DFT results

gaseous AsHPh, name: hydrido(phenyl)arsenic; ωB97M-V//ωB97X-D3(BJ); As 4p character of the vertically ionized orbital 76 %; C 2p character of the vertically ionized orbital 24 %; r_rms (ionized orbital, vertical ionization) 2.1 Å
gaseous As(SiMe3)Cl2, name: dichloro(trimethylsilyl)arsine; ωB97M-V//ωB97X-D3(BJ); As 4p character of the vertically ionized orbital 46 %; Cl 3p character of the vertically ionized orbital 26 %; Si 3p character of the vertically ionized orbital 11 %; C 2p character of the vertically ionized orbital 7 %; As 4s character of the vertically ionized orbital 4 %; r_rms (ionized orbital, vertical ionization) 2.1 Å
gaseous AsH(OH), name: hydrido(hydroxo)arsenic; ωB97M-V//ωB97X-D3(BJ); As 4p character of the vertically ionized orbital 84 %; O 2p character of the vertically ionized orbital 14 %; r_rms (ionized orbital, vertical ionization) 1.6 Å
gaseous AsHBr, name: bromohydridoarsenic; ωB97M-V//ωB97X-D3(BJ); As 4p character of the vertically ionized orbital 81 %; Br 4p character of the vertically ionized orbital 18 %; r_rms (ionized orbital, vertical ionization) 1.7 Å
gaseous As4, name: tetraarsenic; ωB97M-V//ωB97X-D3(BJ); As 4p character of the vertically ionized orbital 98 %; r_rms (ionized orbital, vertical ionization) 2.0 Å
gaseous AsH(SiH3), name: hydrido(silyl)arsenic; ωB97M-V//ωB97X-D3(BJ); As 4p character of the vertically ionized orbital 92 %; H 1s character of the vertically ionized orbital 6 %; r_rms (ionized orbital, vertical ionization) 1.6 Å
gaseous As(NMe2), name: (dimethylamido)arsenic; ωB97M-V//ωB97X-D3(BJ) (remark: a ground state's spin is unsure); As 4p character of the vertically ionized orbital 60 %; N 2p character of the vertically ionized orbital 32 %; H 1s character of the vertically ionized orbital 6 %; r_rms (ionized orbital, vertical ionization) 1.8 Å